First-principles data

InGaZnO₄ in the amorphous state, O atom (bonded to 2 In, 1 Ga and 1 Zn; 2.50 Å from the defect) at an O vacancy holding two H (charge 0; as two H on metals; the missing O was bonded to 2 In, 1 Ga and 1 Zn; nearest metals Ga at 2.1 Å, In at 2.2 Å, Zn at 2.3 Å, In at 2.5 Å and Zn at 3.2 Å) by LAK on r2SCAN geometries (remark: such values missed their lab check; a learned potential made the glass) -> oxygen-17 quadrupolar coupling C_Q -0.83 MHz